First-principles data

Crystal; System; Theory; out-of-plane kinetic energy of the silicon atom at 5.67 fs [eV]; out-of-plane kinetic energy of the silicon atom at 11.76 fs [eV]; out-of-plane kinetic energy of the silicon atom at 17.34 fs [eV]; out-of-plane kinetic energy of the silicon atom at 25 fs [eV]; out-of-plane kinetic energy of the silicon atom at 33.74 fs [eV]; out-of-plane kinetic energy of the silicon atom at 42.36 fs [eV]
Si(111) carrying a monolayer of OH, one on every top Si; recoil ejection of Si from the surface, Si kicked along the outward surface normal with 13.62 eV, bonded by 4 Si-Si bonds, 2.92 Å beneath the topmost atom, 1.15 nm² supercell, T = 0 K, single trajectory; r2SCAN molecular dynamics; 12.30; 10.22; 8.31; 6.06; 4.88; 3.96